Formula, Space group, Case, Method, Remark, Result, measured
indium monotelluride, No. 194, -, PBE+D3(BJ), without LO-TO splitting, highest Γ-point phonon frequency 202 cm-1, -
Ga3Al, No. 139, external pressure of 8 GPa, PET-MAD-S 1.6 (machine-learned potential), -, cell volume per atom 15.2 Å³ per atom, -
NbMoS4, -, "sheet, +2% biaxial strain in its plane", DFT (PBE), -, "DOS near E_F (about ±0.2 eV) 0.444 states/eV per atom; elastic strain energy 10.20 meV per atom; average in-plane stress σ_2D (+ tensile, − compressive) 2.715 N/m", -
VCr, Pm-3m, -, DFT (PBE), -, DOS near E_F (about ±0.2 eV) 0.925 states/eV per atom; mean Fermi velocity ⟨v_F⟩ 4.596 10⁵ m/s, -
Pb2RuNbO6, No. 87, -, DFT (PBEsol), -, magnetic moment per atom 0.10 Bohr magnetons per atom, -
Cd3F2Br2Cl2, No. 69, uniaxial [001] strain of +0.5%, DFT (PBE), -, distance from fluorine to the furthest atom in its first coordination sphere 2.155 angstrom; average transverse strain -0.129 %, -
WVO4, No. 65, (010) in-plane biaxial strain of +1%, DFT (PBE), -, cell volume per atom 11.0 Å³ per atom, -
TaW3S8, Cm, "+2% biaxial strain in the (100) plane, other dimensions held", PBE+D3(BJ), -, average distance from each atom to its closest neighbor 2.423 angstrom; shortest center-to-vertex distance in the Ta coordination polyhedron 2.450 angstrom; distance from tantalum to the furthest atom in its first coordination sphere 2.486 angstrom, -
TiZrN2, P4/mmm, -, DFT (PBEsol), -, cell volume per atom 10.7 Å³ per atom, -
Zn2GaIn3O8, No. 166, (0001) in-plane biaxial strain of -2.4%, HSE06@PBE, -, calculated direct band gap 3.195 eV, -
HfTa2NbN4, P-6m2, +3.6% biaxial strain in the (0001) plane, DFT (PBEsol), -, DOS near E_F (about ±0.2 eV) 0.310 states/eV per atom; elastic strain energy 57.92 meV per atom; average in-plane stress (tensile positive) 22.45 GPa, -
defect chalcopyrite mercury thiogallate, No. 82, "uniaxial [001] strain of +2%, laterally clamped", DFT (PBEsol), -, lowest zone-center optical phonon frequency (negative if imaginary) 58.09 cm-1, -
KGaSe2, No. 122, (001) in-plane biaxial strain of +2.4%, GLLB-SC, -, calculated bandgap energy 3.02 eV, -
Ge5Sn, I-4m2, +1.5% uniaxial strain along [001], DFT-LDA, -, cell volume per atom 24.6 Å³ per atom, -
InGaAlP3, No. 156, -, DFT (PBEsol), -, m_e* 0.12 m₀, -
moganite (SiO2), C2/c, +1% uniaxial strain along [001], r2SCAN meta-GGA, -, m_e* 0.50 m₀, "SiO2 (amorphous): electron mass = 0.5 m_e (film, tunnelling effective mass, thermally grown thin oxide, Fowler-Nordheim tunnelling)"